Task: estimate the DFT-r2SCAN result for Hf2TaN [R-3m].
Answer: crystal density 14.15 g/cm^3, ΔE vs. competing phases 88 meV atom⁻¹, atomisation energy per atom 7.30 eV atom⁻¹ and density of states at the Fermi energy 0.72 per eV per atom

Q: What does r²SCAN+rVV10 with HSE06 band edges give for I4/mcm Hf2Si(211) on F-43m BeS(110) (remark: this method failed a lab check: a barrier's change between two metals on one substrate)?
A: The barrier height Φ$_{Bn}$ is 1.31 eV and the barrier height Φ$_{Bp}$ is 2.77 eV.